Compound & Space group & System & Functional & Unrelaxed E_sep (opening δ = 0.15 Å) [J/m2] & Unrelaxed E_sep (opening δ = 0.3 Å) [J/m2] & Unrelaxed E_sep (opening δ = 0.38 Å) [J/m2] & Unrelaxed E_sep (opening δ = 0.45 Å) [J/m2] & Unrelaxed E_sep (opening δ = 0.6 Å) [J/m2] & Unrelaxed E_sep (opening δ = 0.8 Å) [J/m2] \\
\hline
cubic MgO & Fm-3m, cubic & cleavage on the (100) plane, interlayer spacing 2.10 Å at the cut, mixed Mg/O termination on both faces & r²SCAN & 0.129 & 0.396 & 0.554 & 0.691 & 0.971 & 1.287 \\